DFT results

| compound | symmetry | case | measured | method | remark | ΔHf [eV/atom] |
|---|---|---|---|---|---|---|
| InSb3Se2Te4 | - | two-dimensional (2D) nanosheet | - | LDA | doubtful: it includes the strain energy of another functional's geometry | -0.2 |
| Zr2CN | C2/c | - | - | SevenNet-l3i5 (machine-learned potential) | - | -1.3 |
| CoPtNiAl3 | Amm2 | - | - | PET-OMat-S (machine-learned potential) | - | -0.7 |
| Ti4C3 | R-3m | - | - | GGA-PBEsol | - | -0.5 |
| PdAu2 | Cmcm | - | - | GGA-PBE | - | -0.1 |
| Al3AsS3 | R3m | - | - | MACE-MPA-0 (machine-learned potential) | - | -0.2 |
| LuAu2In | Fm-3m | - | - | revTPSS | doubtful: it includes the strain energy of another functional's geometry | -0.7 |
| rock-salt silver monochloride | Fm-3m | started as rocksalt | formation enthalpy = -127 kJ/mol (298.15 K) | GGA-PBE | - | -0.5 |
| TaTiCN | R3m | - | - | SevenNet-0 (machine-learned potential) | - | -1.2 |
| TiTa3Nb2C3 | Cm | - | - | GGA-PBEsol | - | -0.6 |
| Li4AgCuBi2 | R3m | - | - | LDA | doubtful: it includes the strain energy of another functional's geometry | -0.3 |
| GaSn11 | Cm | - | - | PET-MAD-S 1.6 (machine-learned potential) | - | 0.1 |
| Sc2InAl2N5 | R-3m | R-3m order with 25% unlike pairs | - | PET-OMat-S (machine-learned potential) | - | -1.1 |
| ordered Zr1.5Ti1.5Hg | R32 | - | - | GGA-PBEsol | doubtful: it includes the strain energy of another functional's geometry | -0.2 |
| NbW3S8 | P-6m2 | - | - | PET-MAD-S 1.6 (machine-learned potential) | doubtful: it includes the strain energy of another functional's geometry | -1.0 |
| LiAsBr4 | C2/m | - | - | PET-OMAD-S+D3(BJ) (machine-learned potential) | - | -1.0 |